First-principles data

Crystal	System	Functional	Remark	Quadrupole coupling C_Q of ¹⁷O [MHz]
amorphous InGaZnO4 of low density (5.24 g/cm³)	O atom (bonded to 2 In and 1 Zn at 1.95 to 2.07 Å), defect-free, quenched sample 1	HSE06 on r2SCAN geometries	such values missed their lab check; a learned potential made the glass	5.29